Calculated properties

Task: estimate the PW91 result for layered perovskite distrontium titanate (+2% biaxial (110) strain at constant perpendicular cell length) (remark: doubtful).
Answer: conduction-band effective mass 0.63 m₀

Q: What does r2SCAN meta-GGA give for monoclinic SnMgGe2N4 (space group Cm)?
A: The cell parameter a is 8.958 Å, the cell parameter along the b axis is 5.598 Å, the lattice parameter c is 5.119 Å, the ρ is 5.318 g/cm³, the average nearest-neighbour interatomic distance is 1.909 Å and the conventional unit cell angle β is 123.1 °.

Q: What does HSE06@PBE give for a sheet of Ge2SSe?
A: The EA is 3.29 eV.

Task: estimate the GFN1-xTB (tight binding) result for Ga3AlAs3Sb (space group P3m1).
Answer: average volume per atom 24.5 Å³/atom